## amorphous In-Ga-Zn-O (In:Ga:Zn = 1:1:2), O atom (bonded to 2 Ga and 2 Zn; 3.11 Å from the defect) at interstitial H (charge -1; as a hydroxyl; nearest metals Zn at 2.4 Å, Ga at 2.6 Å, Ga at 2.7 Å, Zn at 3.0 Å and Ga at 3.0 Å)
LAK on r2SCAN geometries results
remark: such values missed their lab check; a learned potential made the glass; metals trap two of the electrons, and in HSE06 such forms are almost never as stable as charge +1
¹⁷O quadrupole coupling constant (C_Q): 1.82 MHz

## gas-phase reaction Hf(iPr)Cl3 → HfHCl3 + propene
transition-state theory on ωB97M(2)//PBE0-D3(BJ) results
remark: not checked against measurements
log10 k∞ (s⁻¹) at 200 °C: -1.7
log10 k∞ (s⁻¹) at 300 °C: 0.8
log10 k∞ (s⁻¹) at 400 °C: 2.7

## the gas-phase reaction WOCl3 → WCl3 + O
r2SCAN-D4//PBE0-D3(BJ) results
remark: not checked against measurements
molar reaction enthalpy at 298 K: 689.9 kJ/mol

## interstitial Ru in amorphous La2Si2O7, q = 0, average of the lowest-energy sites of the cells
PBEsol on r2SCAN geometries results
remark: not checked against measurements; a learned potential made the glass; this method may prefer other sites
formation energy in the Ru-rich limit (bulk Ru reference): 3.69 eV
solution energy relative to an isolated Ru atom: -4.08 eV

## an isolated pair of neutral N and Tc atoms, lowest electronic state found, relative to the separate atoms
scalar-relativistic MP2 results
remark: not checked against measurements
interaction energy at a separation of 0.3 Å: 2412.3 eV
interaction energy at a separation of 0.35 Å: 1636.1 eV
interaction energy at a separation of 0.4 Å: 1149.2 eV
interaction energy at a separation of 0.45 Å: 833.0 eV
interaction energy at a separation of 0.5 Å: 618.1 eV
interaction energy at a separation of 0.6 Å: 349.9 eV

## wurtzite Al0.75Sc0.25N with 12.5% La on the cation sublattice, stress-free, one Al30Sc12La6N48 SQS, most favourable unconstrained ferroelectric reversal path identified in a cell of 48 f.u.
DFT-LDA results
remark: not checked against measurements
energy barrier to polarisation reversal, ΔEb: 43.5 meV per formula unit

## F⁻ production by DEA to gas-phase SbFCl with SbCl as the neutral fragment
r2SCAN-D4//ωB97X-D3(BJ) results
remark: not checked against measurements
thermochemical threshold at 0 K: 1.10 eV

## w-Al0.67Sc0.33N:(Hf,C) with Hf substituting 4.17% of cations and C substituting 4.17% of anions, zero external stress, random alloy modelled by one Al30Sc16Hf2C2N46 SQS, no domain walls
r2SCAN+rVV10 results
remark: not checked against measurements
stiffness matrix element C11: 306 GPa
stiffness matrix element C12: 157 GPa
stiffness matrix element C13: 134 GPa
stiffness matrix element C33: 193 GPa
stiffness matrix element C44: 108 GPa

## homogeneous gas-phase silylation step RhCl(PF3)2 + Si2H6 → Rh(SiH3)(PF3)2 + SiH3Cl
transition-state theory with Eckart tunneling on ωB97M-V//ωB97X-D3(BJ) results
remark: not checked against measurements; in ωB97M-V at 300 °C it's limited by collisions, so only an upper bound; a far lower saddle may exist; overstated, as the saddle lies below the reactants
log₁₀ reaction probability per collision (100 °C, high-pressure limit): 0.0
log₁₀ reaction probability per collision (200 °C, high-pressure limit): 0.0
log₁₀ reaction probability per collision (300 °C, high-pressure limit): 0.0
log₁₀ reaction probability per collision (400 °C, high-pressure limit): -0.1

## gaseous SiH2(PH3), name: dihydrido(phosphine)silicon
ωB97M-V without VV10//ωB97X-D3(BJ) results
remark: not checked against measurements
mean static electronic polarisability: 10.3 Å3

## pristine surface of amorphous Al2O3, surface O atom (bonded to 2 Al, and to Al of the adsorbate; 0.1 Å above the adsorbate-free surface's top heavy atom; one of 2 alike) beside reacted AlMe3 (split into C2H6Al (on Al and O) and CH3 (on Al)), coverage = 0.90/nm2
r2SCAN ΔSCF on r2SCAN+rVV10 geometries results
remark: its lab check passed, but had no case like this; one small patch, and a learned potential made the glass; other products may be lower
binding energy Eb of the oxygen 1s level with respect to the vacuum level of the surface without adsorbates (calibrated to one measured line): 537.29 eV
O 1s relative binding energy (substrate line set to zero): 0.42 eV
initial-state component of the O 1s binding energy shift with respect to the substrate line: 0.32 eV
O 1s XPS shift due to final-state effects, measured from the substrate's own peak: 0.10 eV

## H atom loss from gaseous AsH2Cl to form AsHCl
PBE0-D3(BJ)//ωB97X-D3(BJ) results
remark: not checked against measurements
bond dissociation energy (BDE) at 0 K: 2.84 eV

## Si [Fd-3m], PKA on the Si sublattice, 4-fold coordinated by Si, 144 atoms in the cell, 0 K, knock-on direction ≈3° from [110] and 37° from an outward bond vector, Si atom 3.8 Å ahead and 0.2 Å off that line, one run with recoil energy 14.3 eV
r2SCAN molecular dynamics results
ΔE_pot at 38.33 fs (relative to the pristine crystal): 8.23 eV
ΔE_pot at 57.59 fs (relative to the pristine crystal): 10.81 eV
ΔE_pot at 85.37 fs (relative to the pristine crystal): 12.55 eV

## RuSi [Pm-3m], F interstitial (F_{i}), in equilibrium with F2 at 1 bar, compound phases excluded
RPBE on rescaled r2SCAN geometries results
remark: not checked against measurements
log10 of the fluorine solubility (atoms per host atom) at 100 °C: -40.5
log10 of the fluorine solubility (atoms per host atom) at 400 °C: -24.2
log10 of the fluorine solubility (atoms per host atom) at 800 °C: -16.7

## Al(C2H5)2* + TiI4* → Al(C2H5)2I* + TiI3* step on the (110) surface of Al3Ti with Al termination
harmonic transition-state theory on rev-vdW-DF2 results
remark: this method missed its lab check on barriers; the saddle is only one stage's, and another may be higher; DFT didn't follow the whole path
log10 of the forward rate constant in s⁻¹ at 200 °C, per site at unit coverages: 9.8
log10 of the forward rate constant in s⁻¹ at 300 °C, per site at unit coverages: 10.2
log10 of the forward rate constant in s⁻¹ at 400 °C, per site at unit coverages: 10.4
log10 of the backward rate constant in site⁻¹ s⁻¹ at 300 °C and unit coverages: 10.4

## bare Ru(0001), reaction [C4H10O3P]H* + MoO2Cl2 → [C4H10O3P]MoOCl2(OH)* at a full inhibitor layer of butylphosphonic acid (bound by BuPO3H2 → PC4H10O3* + ½ H2; 5.7 per nm²), 1.57 nm² cell
rev-vdW-DF2//r2SCAN+rVV10 results
remark: not checked against measurements; an inhibitor lifts off the surface, over an unknown barrier; an unconfirmed saddle; its electronic state is in doubt; the adsorbed precursor is ionized, so this holds only at about one per cell; the reference layer relaxed to a lower form
activation barrier from the adsorbed state: 1.20 eV

## NO on a tetragonal MoSi2(110) surface terminated by both Mo and Si atoms
rev-vdW-DF2 results
remark: this method missed its lab check; some starts fell apart, so it may be short-lived
Ead (negative = bound): -3.18 eV
formation energy (gas-phase references: NH3, H2O, H2): 1.03 eV

## bare C54-TiSi2(001), surface Ti atom (bonded to 8 Si, and to F of the adsorbate; 0.1 Å above the adsorbate-free surface's top heavy atom) beside intact adsorbed WF6, coverage 0.64 per nm²
PBEsol ΔSCF on r2SCAN+rVV10 geometries results
remark: its lab check passed, but had no case like this; the thin slab distorts; the surface is metastable, as it has a lower form; at best metastable, as a reacted form is lower
Ti 2p3/2 relative binding energy (substrate line set to zero): 0.86 eV

## isolated slab with 6 metal-atom layers built from bulk P21/c ZrO2 in the (-111) orientation, H2O coverage of 2 per 44 Å² on each side
r2SCAN on r2SCAN+rVV10 geometries results
remark: the same calculation in r2SCAN+rVV10 missed its lab check
surface formation energy (mean of both faces, relative to the crystal and free H2O at 0 K): 0.20 J m⁻²
adsorption energy per H2O relative to the bare film (negative if favorable): -1.296 eV

## beta-Si3N4, vacant N site (Va_{N}), charge 0, spin 1/2, on the N site with 3 Si at a mean 1.73 Å, about Cs symmetry, nucleus: N with 3 Si at 1.72 to 1.75 Å, 4.59 Å from the atom with the most spin
r2SCAN on HSE06 geometries results
CQ(¹⁴N): -2.17 MHz
atomic spin population (Voronoi partitioning): 0.061 electrons

## am-InGaZnO4, O atom (bonded to 2 In and 2 Zn; 2.70 Å from the defect) at an O vacancy (charge 0; the missing O was bonded to 3 In and 1 Zn; nearest metals Zn at 1.6 Å, In at 1.6 Å, In at 2.3 Å, In at 2.5 Å and Ga at 3.6 Å)
r2SCAN meta-GGA results
remark: such values missed their lab check; a learned potential made the glass; the sign means little, as η is near 1
¹⁷O quadrupole coupling constant (C_Q): 2.68 MHz
η (EFG): 0.98

## (CH3)2NH adsorbed on the clean Ti(0001) surface, intact molecule, surface coverage 0.84 nm^-2
r2SCAN+rVV10 results
remark: the slab's magnetism is unchecked; the slab's magnetism is probably much exaggerated; some Bader basins are ill defined
total Bader charge summed over the adsorbate atoms, net of nuclear charge: -0.07 e

## amorphous In-Ga-Zn oxide (In:Ga:Zn = 1:1:4), Zn atom (with a share of the trapped electrons; neighbours O at 1.90, 2.03 and 2.14 Å; nearest metal In at 2.45 Å; 2.64 Å from the defect) at interstitial H (charge -1; as a hydroxyl; nearest metals Ga at 2.5 Å, Zn at 2.6 Å, Zn at 2.6 Å, In at 2.6 Å and Zn at 2.7 Å)
r2SCAN meta-GGA results
remark: not checked against measurements; a learned potential made the glass; it may ionize in a larger cell; metals trap two of the electrons, and in HSE06 such forms are almost never as stable as charge +1; without the cell's charged background, about 0.2 eV higher per unit of positive charge; with the core hole its sign may differ
Zn 1s binding energy shift in the initial-state approximation, relative to the Zn mean in the pristine film: 0.50 eV
initial-state contribution to the Zn 1s binding energy shift, referenced to the same atom with no defect present: 0.51 eV

## missing Mo atom next to an adsorbed H atom in unsupported monolayer 2H-MoS2
HSE06 hybrid DFT results
charge state with the lowest formation energy at midgap EF: 0.00 e
maximum stable defect charge q_max: 1 e
minimum stable defect charge q_min: -1 e